HSE06 hybrid DFT gives Sr2CdCu in R3m (remark: doubtful: it includes the strain energy of another functional's geometry) an energy of formation of -0.13 eV/atom.
r2SCAN+D3(BJ) gives GaAl2Te3 in C2/m an energy of formation of -0.44 eV/atom.
HSE06 hybrid DFT predicts that Ca2CdTeO6 in R3 (remark: doubtful: it includes the strain energy of another functional's geometry) has an energy of formation of -1.98 eV/atom.
r2SCAN meta-GGA gives RhNiSi4 in R-3m an energy of formation of -0.43 eV/atom.
SevenNet-0 (machine-learned potential) gives TaV2C2 in R-3m an energy of formation of -0.53 eV/atom.
rVV10 gives 1T-SnSe2 an energy of formation of -0.30 eV/atom. As measured, SnSe2 (P-3m1) has a formation enthalpy of -124.7 kJ/mol (298 K).
r2SCAN meta-GGA gives Sr3GaO in Pm-3m an energy of formation of -1.38 eV/atom.
r2SCAN meta-GGA gives Ca3Y2ScPt6 in C2 an energy of formation of -1.12 eV/atom.
r2SCAN meta-GGA gives LiPd2H in Fd-3m an energy of formation of -0.14 eV/atom.
DFT-LDA predicts that VHf2MoC4 in Pmmm (remark: doubtful: it includes the strain energy of another functional's geometry) has an energy of formation of -0.52 eV/atom.
AM05 predicts that KRbMg2Bi2 in P4mm has an energy of formation of -0.46 eV/atom.
AM05 gives Ru4CuAl5 in P4/mmm (remark: doubtful: it includes the strain energy of another functional's geometry) an energy of formation of -0.57 eV/atom.
HSE06 hybrid DFT predicts that CaScZnGa in F-43m (remark: doubtful: it includes the strain energy of another functional's geometry) has an energy of formation of -0.37 eV/atom.
PET-OMat-S (machine-learned potential) gives CsSnTeS2 in P1 an energy of formation of -0.62 eV/atom.
HSE06 hybrid DFT predicts that YW2Si2C in P4/mmm (remark: doubtful: it includes the strain energy of another functional's geometry) has an energy of formation of -0.39 eV/atom.
AM05 gives ScRu2P2 in I4/mmm (remark: doubtful: it includes the strain energy of another functional's geometry) an energy of formation of -1.02 eV/atom.
GGA-PBEsol predicts that VWRhPt in Pmmm has an energy of formation of -0.37 eV/atom.
DFT-LDA gives Zr4V2CN5 in P3m1 (remark: doubtful: it includes the strain energy of another functional's geometry) an energy of formation of -1.51 eV/atom.
r2SCAN meta-GGA predicts that Mn4PtNi in Cmmm (remark: doubtful: it relaxed to a cell whose proportions differ from the given one's by over 8%) has an energy of formation of -0.21 eV/atom.
r2SCAN meta-GGA predicts that Sn3Pb3Si2 in P3m1 has an energy of formation of 0.25 eV/atom.
HSE06 hybrid DFT gives NbNi4 in I4/m an energy of formation of -0.10 eV/atom.
SevenNet-0 (machine-learned potential) gives WSiC2 in Pmc21 an energy of formation of 0.11 eV/atom.
revTPSS predicts that Sr4MgSe5 in R-3m (remark: doubtful: it includes the strain energy of another functional's geometry) has an energy of formation of -1.99 eV/atom.
SCAN+rVV10 predicts that In3GaSb2As2 in Cm has an energy of formation of -0.19 eV/atom.